First-principles data

We ran LAK on r2SCAN geometries on an O atom (bonded to 2 Ga and 2 Zn; 3.14 Å from the defect) at an O vacancy holding two H (charge +2; as one H on metal and a hydroxyl; the missing O was bonded to 2 In, 1 Ga and 1 Zn; nearest metals Ga at 1.9 Å, Zn at 2.1 Å, In at 2.3 Å, In at 2.5 Å and Zn at 3.3 Å) in a-InGaZnO4 (cooling rate 3 K/ps) (remark: such values missed their lab check; a learned potential made the glass) and found that its electric quadrupole coupling constant C_Q of the O-17 nucleus is 2.36 MHz.